Simulation summary

With r2SCAN+U, we obtain for NiTcO<sub>3</sub> [R3c] a net magnetization of 0.00 μB per atom.

Calculations on CaZnSbF [P4/nmm] with DFT (PBE) yield a theoretical VBM–CBM gap of 0.25 eV.

Calculations on Zr<sub>4</sub>GaP [I422] with DFT (r2SCAN) yield a formation energy per atom of -0.89 eV atom⁻¹.

Calculations on Ca2Zn3SiP2 [P63/mmc] with DFT (r2SCAN) yield a theoretical VBM–CBM gap of 0.00 eV.

With r2SCAN+U, we obtain for TlV<sub>2</sub>F<sub>6</sub> [C2/m] a crystal density of 4.81 g/cm3, a formation energy with respect to competing phases of -8 meV/atom and a D(E<sub>F</sub>) of 0.21 per eV per atom.

Calculations on KCoF<sub>5</sub> [P4/m] with r2SCAN+U yield a mean atomic volume of 14.6 Å^3/atom.

With r2SCAN+U, we obtain for Cr<sub>2</sub>Os<sub>3</sub>O<sub>10</sub> [P4<sub>2</sub>/mnm] a mean atomic volume of 10.5 Å^3/atom.

Calculations on K<sub>2</sub>NaAlAs<sub>2</sub> [Ibam] with DFT (PBE) yield a formation energy per atom of -0.58 eV atom⁻¹.

Calculations on Li<sub>8</sub>Sb<sub>2</sub>S<sub>7</sub> [P2] with DFT (r2SCAN) yield a formation energy per atom of -1.10 eV atom⁻¹.

Calculations on RbNi3AlO8 [R3m] with r2SCAN+rVV10 yield a shear modulus of elasticity of 34 GPa and an E of 87 GPa.

With r2SCAN+U+rVV10, we obtain for RbMnO<sub>2</sub> [Pmmn] a mean atomic volume of 14.2 Å^3/atom.

Calculations on K<sub>2</sub>C<sub>3</sub>O<sub>7</sub> [C2] with hybrid DFT (HSE06) yield a theoretical VBM–CBM gap of 6.96 eV.

Calculations on Rb2AgFeCl6 [R3m] with r2SCAN+U+rVV10 (remark: the magnetic order is undecided) yield a net magnetization of 0.10 μB per atom.

With r2SCAN+U, we obtain for Cu2MnO4 [Imma] a formation energy per atom of -1.25 eV atom⁻¹.

With DFT (r2SCAN), we obtain for WP2 [Cmc21] a net magnetization of 0.00 μB per atom.

Calculations on GeTa<sub>4</sub>Te<sub>4</sub> [Ibam] with r2SCAN+rVV10 yield a net magnetization of 0.00 μB per atom.

With DFT (r2SCAN), we obtain for LaTiAsO [P4/nmm] a mean atomic volume of 19.6 Å^3/atom.

When Ba2PrNbO6 (Fm-3m) is measured, the density is 6.462 g/cm³. With r2SCANh, we obtain for Ba<sub>2</sub>PrNbO<sub>6</sub> [P2<sub>1</sub>/c] a crystal density of 6.29 g/cm3 and a formation energy with respect to competing phases of -21 meV/atom.

With DFT (r2SCAN), we obtain for Ba2ZnB6O12 [#148] a crystal density of 4.13 g/cm3, a formation energy with respect to competing phases of 14 meV/atom and an E<sub>coh</sub> per atom of 6.37 eV atom⁻¹.

Calculations on Ta<sub>4</sub>GeAs<sub>3</sub> [Pmm2] with DFT (r2SCAN) yield a crystal density of 12.16 g/cm3, a formation energy with respect to competing phases of 66 meV/atom, an E<sub>coh</sub> per atom of 6.03 eV atom⁻¹ and a D(E<sub>F</sub>) of 0.41 per eV per atom.

With DFT (PBE), we obtain for BaRu<sub>2</sub>Sb<sub>2</sub> [I4/mmm] a crystal density of 7.81 g/cm3, a formation energy with respect to competing phases of 52 meV/atom, an E<sub>coh</sub> per atom of 4.58 eV atom⁻¹ and a D(E<sub>F</sub>) of 0.36 per eV per atom.

Calculations on BaMg<sub>2</sub>As<sub>2</sub> [Pnma] with DFT (r2SCAN) yield a mean atomic volume of 26.3 Å^3/atom.

Calculations on Be<sub>2</sub>MoSi<sub>2</sub>N<sub>5</sub> [P3m1] with DFT (r2SCAN) yield a formation energy per atom of -0.97 eV atom⁻¹.

Calculations on YCoH<sub>3</sub> [Cmcm] with DFT (PBE) yield a theoretical direct band gap of 0.35 eV.